Calculated properties

| formula | symmetry | case | method | remark | result |
|---|---|---|---|---|---|
| Mo2Zn | P-3m1 | in the Mo2Al lattice | MS2 | - | N(E) within ~0.2 eV of E_F 0.354 states/eV per atom; ⟨v_F⟩ 5.909 10⁵ m/s |
| HfGe | Fm-3m | - | r²SCAN | - | N(E) within ~0.2 eV of E_F 0.218 states/eV per atom; ⟨v_F⟩ 5.773 10⁵ m/s; Drude ħω_p (rms average over x, y and z) 3.274 eV; direction-averaged ρλ 29.21 10⁻¹⁶ Ω m² |
| Pt2S3Se3Zr | P3m1 | - | rVV10 | - | Voigt–Reuss–Hill shear modulus 30.69 GPa; E_VRH 75.56 GPa; single-crystal elastic constant C11 149.9 GPa; single-crystal elastic constant C12 40.67 GPa; single-crystal elastic constant C13 23.11 GPa; single-crystal elastic constant C33 39.69 GPa |
| Sr6Ag3AlSn2 | C2 | +1% uniaxial strain along [001] | SevenNet-0 (machine-learned potential) | without LO-TO splitting | highest phonon wavenumber at q = 0 (without LO–TO splitting) 212 cm-1 |
| CdCsF4Tl | I4mm | - | r²SCAN | - | atomic volume 20.2 Å3/atom |
| CaRu2BGe2 | P4/mmm | - | HISS | - | N(E) within ~0.2 eV of E_F 0.253 states/eV per atom |
| VS | Pnma | - | CHGNet 0.3.0 (machine-learned potential) | - | lowest optical-branch frequency at the BZ center (negative for an imaginary mode) 117.4 cm-1 |
| BiSbSe2Te | P21/m | P = 3 GPa | HSE06+D3(BJ) | - | lowest optical-branch frequency at the BZ center (negative for an imaginary mode) 43.48 cm-1 |
| AsCdPd5 | P4/mmm | - | MACE-MPA-0 (machine-learned potential) | - | ΔH_f -0.39 eV/atom |
| CMoNTi3 | Imm2 | - | GGA-PBEsol | without LO-TO splitting | highest phonon wavenumber at q = 0 (without LO–TO splitting) 735 cm-1 |
| Ba2Cu2SSeTe | Cm | - | LC-ωPBE | - | calculated E_g 6.28 eV |
| AgErS2 | R-3m | - | HSEsol | - | maximum local spin moment 2.990 μ_B |